At the PBEsol level, Pb on the Ag site (site 1 of 3) in Ag₆NbTaTe₈ (space group P-4m2) (1 in every 12 substituted) (remark: doubtful) shows a largest spin moment on one atom of 0.088 μB.
At the r²SCAN level, the (010) surface of ScBiS2 (space group C2/c) (3.6 Å film) shows a mean distance to the nearest neighbour of 2.534 Å, a distance between the film's outermost nuclei of 2.214 Å and a shortest distance between two atoms of 2.429 Å.
According to optB88-vdW, the (001) surface of Ta3Al (space group Cmcm) (4.7 Å film) (remark: doubtful: it includes the strain energy of another functional's geometry) has a surface energy of 2.32 J/m2.
At the r2SCAN+rVV10 level, Fe on the Mn site in ClHMnO (space group Cmc2₁) (1 in every 8 substituted) shows a net spin moment of the cell of 1 μB and a largest spin moment on one atom of 4.378 μB.
According to r2SCAN+rVV10, O on the N site (site 3 of 5) in C₂Hf₃N₅Nb₄ (space group P1) (1 in every 10 substituted) has a substitution energy of -1.56 eV.
At the r²SCAN level, AsS₅Sc₆ (space group C2/m) shows a density of states within about 0.4 eV of the Fermi level of 0.492 states/eV per atom, a shear modulus (Hill average) of 61.04 GPa, a Young's modulus (Hill average) of 152.8 GPa, a Poisson's ratio (Hill average) of 0.251, a longitudinal speed of sound in a polycrystal of 6.911 km/s and a transverse speed of sound in a polycrystal of 3.983 km/s.
According to PBEsol+DMFT, MnPt (space group P4/mmm) has a largest lasting moment of a d shell in the paramagnet of 3.760 μB and a largest instantaneous moment of a d shell of 3.891 μB.
At the PBEsol+SOC level, the (100) surface of YTi2Ga2 (space group I4/mmm) (4.0 Å film) (remark: doubtful: it includes the strain energy of another functional's geometry) shows a surface energy of 1.67 J/m2.
At the LDA level, a neutral Te antisite on the Sb site (site 2 of 4) in SSb₆Te₈ (space group Cm) (pure-element reservoirs, 30-atom supercell) shows a formation energy of 0.79 eV.
According to SCAN+rVV10, Ag₃Se₄V (space group P-43m) (remark: doubtful) has a mean electron effective mass of 1.86 m_e.
At the r2SCAN+D4 level, a neutral N antisite on the B site in BC₄CsN₄ (space group I4₁/a) (supercell size: 40 atoms) shows a calculated widest gap near the Fermi level of 2.441 eV and a calculated gap between filled and empty levels of 2.441 eV.
According to r²SCAN, a neutral Fe antisite on the Cr site in Cr₂FeGaN (space group P4/mmm) (supercell size: 30 atoms) (remark: doubtful: the cell may not be fully relaxed) has a largest shift of a host atom of 0.220 Å.
According to HISS, the (10-11) facet of In₄PdPt₂ (space group R-3m) (10.8 Å thin film) (remark: doubtful: the k-mesh, or the interpolation on it, may be too coarse) has a density of states within about 0.2 eV of the Fermi level of 0.334 states/eV per atom.
At the r²SCAN level, a neutral Os monovacancy (12-fold site) in C14 Os₂Yb (supercell size: 36 atoms) (remark: doubtful) shows a density of states within about 0.4 eV of the Fermi level of 3.024 states/eV per atom.
At the PBEsol level, the (010) facet of CrF₈Mn₂Sr (space group Cmmm) (11.1 Å thin film) (remark: not the ground state) shows a calculated band gap of 0.66 eV.
According to AK13, Rh substituting for W in CaWO4 (space group I41/a) (25% Rh) has a net spin moment of the cell of 1 μB and a largest spin moment on one atom of 0.392 μB.
At the WC level, Cu₈Sb (space group I4/mmm) shows a calculated band gap of 0.00 eV.
According to PBEsol, N on the O site in ilmenite nickel titanate (1 in every 24 substituted) (remark: not the ground state) has a substitution energy of 3.66 eV.
At the HSE06 level, Zn on the Al site in AlAs₅Ga₅Sb (space group Pm) (1 in every 4 substituted) shows a calculated widest gap near the Fermi level of 0.907 eV and a calculated gap between filled and empty levels of 0.000 eV.
According to PBEsol, HfMo₃S₄Se₂Te₂ (space group Cm) has a formation energy of -0.77 eV/atom.
According to r²SCAN, a (010) film of AsGa₂P (thickness ≈ 14 Å, indexed as {11-20} in the underlying hexagonal cell, Sb substituted for the outermost As) has a calculated band gap of 0.79 eV.
At the optB88-vdW level, Fe on the Ru site in BaGe₂NiRu (space group I-4m2) (1 in every 5 substituted) (remark: doubtful: it includes the strain energy of another functional's geometry) shows a substitution energy of 0.57 eV.
According to r²SCAN, a (001) film of BiNbZr₃ (ca. 11 Å thick, in the ordered crystal's own setting, outermost Bi sites occupied by As) has a density of states within about 0.2 eV of the Fermi level of 1.037 states/eV per atom.
At the DD-PBE0 level, a neutral As monovacancy (site 3 of 3) in AlAs₇Ga₆ (space group R3) (supercell size: 42 atoms) (remark: doubtful) shows a calculated widest gap near the Fermi level of 0.438 eV and a net spin moment of the cell of 1 μB.
At the HSE06 level, rock-salt GaAs (space group Fm-3m) shows a density of states within about 0.4 eV of the Fermi level of 0.400 states/eV per atom.
At the PBEsol level, AlCo₃Cu₂Ni₆ (space group Immm) shows a volume of 10.7 Å³/atom.
According to PBEsol+U, Cr on the Mg site in NiAs-type magnesium telluride (1 in every 24 substituted) has a net spin moment of the cell of 4.002 μB and a largest spin moment on one atom of 4.031 μB.
In experiments on bulk GeTe (amorphous), the optical gap is 0.7 eV (298 K, Tauc gap). At the HSE06 level, a sheet of GeTe (space group P3m1) (2 layers) shows a calculated band gap of 1.31 eV.
At the PBEsol+DMFT level, the (10-10) facet of CoFe₂Ni₃ (space group P-3m1) (4.3 Å thin film) shows a largest lasting moment of a d shell in the paramagnet of 2.601 μB and a largest instantaneous moment of a d shell of 2.782 μB.
At the LDA level, the (11-20) surface of Cd4ZnSTe4 (space group R3m) (8.9 Å film) shows an electron affinity of 4.03 eV.
According to HSE06, In₃PtZr₄ (space group P4/mmm) has a density of states within about 0.4 eV of the Fermi level of 0.559 states/eV per atom.
According to PBEsol, a (111) film of titanium trialuminide (TiAl₃) (thickness ~11 Å, Pt replacing the outermost Al atoms) has a calculated band gap of 0.00 eV.